Simulation summary

[r2SCAN] LaSnSbO6 in P-31c (remark: doubtful): hole effective mass m_h* harmonically averaged over directions = 2.854 m_0
[HSE06+D3(BJ)] C2H4N4 in Cc (remark: doubtful): hole effective mass m_h* harmonically averaged over directions = 5.899 m_0